[r2SCAN] BaPbTiNbO6 [F-43m, #216]: ΔEf = -2.83 eV/atom
[OFR2] Mn2OsGa [F-43m, #216]: ΔEf = -0.10 eV/atom
[r2SCAN] La2Sc2O [P4/mmm, #123]: ΔEf = -1.28 eV/atom
[r2SCAN+U] TlCuO [Cccm, #66]: ΔEf = -0.63 eV/atom